Simulation summary

amorphous SiO2 with 4.1 OH per nm², PCl3 adsorbed, 1.45 nm² cell; transition-state theory on optB88-vdW//r2SCAN+rVV10 (remark: not checked against measurements; one patch of a glass that a learned potential made; the slab has a lower form); molecular desorption activation energy from the local Arrhenius slope at 250 °C: 0.71 eV; lg(k_des/s⁻¹), molecular desorption, T = 150 °C: 7.5; lg(k_des/s⁻¹), molecular desorption, T = 250 °C: 9.1; lg(k_des/s⁻¹), molecular desorption, T = 350 °C: 10.2; lg(k_des/s⁻¹), molecular desorption, T = 450 °C: 10.9
half-monolayer (2×1) phase of O in triply coordinated sites on Mo(110), Cl atom (bonded to 3 Mo of the surface) of reacted HCl (split into Cl (on Mo) and H (on Mo)), areal coverage of 0.89 per square nanometer; r2SCAN+rVV10 (remark: other products may be lower); d_min(Cl_ads–Mo_surf): 2.49 angstrom; Cl-Mo bond length to surface (max): 2.61 angstrom; height relative to the topmost heavy atom of the surface before adsorption: 0.8 angstrom